{"formula": "Al3As2InSb2", "sg": "Cm, monoclinic", "case": "Ga_In defect, 1/4 substitution", "xc": "r2SCAN+rVV10", "remark": "doubtful: it includes the strain energy of another functional's geometry", "substitutional energy [eV]": -0.11}
{"formula": "O4V2Zn", "sg": "R3m, rhombohedral", "case": "neutral Vac_O defect (site 4 of 4), cell size N_atoms = 28", "xc": "HSE03", "calculated largest spacing between adjacent energy levels near the Fermi level [eV]": 1.621, "calculated E_LUMO − E_HOMO [eV]": 1.621, "net magnetic moment of the simulation cell (spin only) [Bohr magnetons]": 16, "largest single-site spin moment (m_max) [Bohr magnetons]": 1.944}